First-principles data

- Ta₂WMo₆ [C2/m, no. 12], ε_[001] = +2%, uniaxial: MACE-MPA-0 (machine-learned potential) E(ε) − E(0) 6.180 meV per atom, uniaxial stress (tension positive) 6.047 GPa
- Mg₃Y₃CuSi₂ [P6̄2m, no. 189]: PET-MAD-S 1.6 (machine-learned potential) lowest zone-centre optic mode frequency (negative when imaginary) 124.7 1/cm
- Fe₄NiGa₂ [R3̄m, no. 166]: PET-OMat-S (machine-learned potential) bulk elastic modulus 147 GPa
- LiTiZr₂O₆ [I4/m, no. 87]: SevenNet-0 (machine-learned potential) mean atomic volume 10.5 Å^3/atom
- HfPtIn₅ [P4/mmm, no. 123]: HSE (remark: without LO-TO splitting) highest optical phonon frequency at Γ 170 1/cm
- RbLiSe [P4/nmm, no. 129], ε_[100] = +2.4%, uniaxial: GGA-PBEsol lowest zone-centre optic mode frequency (negative when imaginary) 66.37 1/cm, ⟨ε∞⟩ 4.200, isotropically averaged refractive index n(λ → ∞) 2.050
- ScAu₄Sn [F4̄3m, no. 216], at the lattice parameters of ScCu₄Sn: DFT-LDA near-Fermi-level density of states (DOS, window half-width ≈ 0.2 eV) 0.572 states/eV per atom
- Rb₂HgSnSe₄ [I4̄2m, no. 121], at the lattice parameters of K₂HgSnSe₄: HLE16 (remark: doubtful) effective mass of electrons 0.65 m_0
- C4H9Cl2F3O3PTeSb [P21/c]: rVV10 (remark: doubtful: two programs disagree under rVV10) harmonic mean of the directional hole effective masses 3.783 m_0
- AgBiSb₂Te₄ [Cmmm, no. 65]: MACE-MPA-0 (machine-learned potential) mean atomic volume 31.1 Å^3/atom
- FeIr₂Zn [P4/mmm, no. 123], under biaxial strain of +3% in the (001) plane: PBEsol+DMFT max. long-lived d moment (PM state) 1.819 μB, largest instantaneous d-electron local moment 2.380 μB, mass enhancement factor 3.173
- MoPdS₄ [P2₁/c, no. 14], at the lattice parameters of MoPdSe₄: HSE near-Fermi-level density of states (DOS, window half-width ≈ 0.4 eV) 0.414 states/eV per atom